When RaAg2SiS4 in I222, #23 (sheared by +2.4% between the [010] and [001] axes) is calculated with HSE06, the electron effective mass m* is 0.25 m₀.
When Ba4O2TeSe in Amm2, #38 is calculated with r²SCAN, the electron effective mass m* is 0.44 m₀.